formula; space group; case; functional; calculated energy gap [eV]
TiMoSi (10-10); P-62m; 5.9 Å film; DFT-r2SCAN; 0.00